DFT results

| Crystal | System | Method | Remark | Result |
|---|---|---|---|---|
| free-standing porous graphene (one hexagon of six atoms removed, all 6 edge atoms singly H-terminated) with one CH4 molecule on it | at the transition state for passing through | r²SCAN+rVV10 | - | harmonic wavenumber of the guest with the sheet held still (highest mode) 3267 cm-1; harmonic wavenumber of the guest with the sheet held still (2nd highest mode) 3233 cm-1; harmonic wavenumber of the guest with the sheet held still (3rd highest mode) 3173 cm-1; harmonic wavenumber of the guest with the sheet held still (4th highest mode) 3067 cm-1; harmonic wavenumber of the guest with the sheet held still (5th highest mode) 1620 cm-1; harmonic wavenumber of the guest with the sheet held still (6th highest mode) 1554 cm-1 |
| one NH3 molecule on free-standing monolayer h-BN with a ten-atom hole (two fused rings) whose 8 rim atoms each carry one H | the relaxed defect's two sides differ, and one is called the upper, at the transition state for passing through | r²SCAN+rVV10 | a lower path may be missing; within the noise | harmonic wavenumber of the guest with the sheet held still (11th highest mode, negative if imaginary) -27 cm-1 |
| single S atom on freestanding graphene with a pore formed by removing one C₆ ring and replacing the 6 edge atoms with O | where it lands | r²SCAN+rVV10 | - | harmonic wavenumber of the guest with the sheet held still (highest mode) 401 cm-1; harmonic wavenumber of the guest with the sheet held still (2nd highest mode) 229 cm-1; harmonic wavenumber of the guest with the sheet held still (3rd highest mode) 211 cm-1 |
| one Br atom on free-standing monolayer h-BN with a divacancy | at the transition state for passing through | r²SCAN+rVV10 | bonds of the sheet break open | harmonic wavenumber of the guest with the sheet held still (highest mode) 326 cm-1; harmonic wavenumber of the guest with the sheet held still (2nd highest mode) 279 cm-1 |